Computed values

We ran r2SCAN meta-GGA on GaMo3C2 (space group P63/mmc) and found that its mass density is 8.504 g/cm^3, its mean nearest-neighbor separation is 2.225 angstrom, its unit-cell edge length a is 3.075 angstrom, its lattice parameter c is 18.20 angstrom and its mean distance between the Mo site and its first-shell neighbors is 2.144 angstrom.